GGA-PBEsol run on MoAg (R-3m) finished: formation energy per atom = 0.48 eV atom⁻¹
r²SCAN run on Mg2KAlTe4 (I-42m) finished: formation energy per atom = -0.93 eV atom⁻¹
HSE run on MoPt4 (I4/mmm) finished: formation energy per atom = -0.23 eV atom⁻¹
GGA-PBEsol run on Sr2ZrHfO6 (C2/m) finished: formation energy per atom = -3.40 eV atom⁻¹
r2SCAN+rVV10 run on HfSnS2Se2 (P2/m) (remark: doubtful: it includes the strain energy of another functional's geometry) finished: formation energy per atom = -1.08 eV atom⁻¹
RPA@PBEsol run on Cr3Ge (Fm-3m) (remark: doubtful: it includes the strain energy of another functional's geometry) finished: formation energy per atom = 0.03 eV atom⁻¹
r²SCAN run on LaMn2Sn2N (Cmmm) (remark: doubtful: it includes the strain energy of another functional's geometry) finished: formation energy per atom = -0.42 eV atom⁻¹
r2SCAN+D3(BJ) run on Zr2WVS8 (Pmm2) finished: formation energy per atom = -1.24 eV atom⁻¹
HSE run on AgGaTe2 (I4/mcm) (remark: doubtful: it includes the strain energy of another functional's geometry) finished: formation energy per atom = -0.18 eV atom⁻¹; vs lab value: AgGaTe2 (I-42d): formation enthalpy -119.6 kJ/mol, or -0.3099 eV/atom (298 K, EMF)
PET-MAD-S 1.6 (machine-learned potential) run on AgCd2InSe4 (Cm) finished: formation energy per atom = -0.62 eV atom⁻¹
MS1 run on SnSi6C3Ge4 (Cm) (remark: doubtful: it includes the strain energy of another functional's geometry) finished: formation energy per atom = 0.25 eV atom⁻¹
MACE-MPA-0 (machine-learned potential) run on CaNb2S6 (C2/m) finished: formation energy per atom = -1.01 eV atom⁻¹
r²SCAN run on Pd12InSn2 (I4/m) finished: formation energy per atom = -0.41 eV atom⁻¹
r2SCAN+D3(BJ) run on InSe3 (Cmcm) finished: formation energy per atom = -0.16 eV atom⁻¹
HSE run on Ru4Ir5 (I4/mmm) finished: formation energy per atom = -0.02 eV atom⁻¹
r²SCAN run on BaHfSe3 (Amm2) finished: formation energy per atom = -1.86 eV atom⁻¹